DFT results

* F at a subsurface interstitial site of Ru(10-10), the most weakly bound atom of an adsorbed layer of 10.1 F atoms/nm² (7 per cell), with the others left on the surface, most stable site 2.15 to 4.3 Å deep: BEEF-vdW on rescaled rev-vdW-DF2 geometries (remark: the same calculation in rev-vdW-DF2 missed its lab check on pure metals) energy relative to the adsorbed state F* 5.50 eV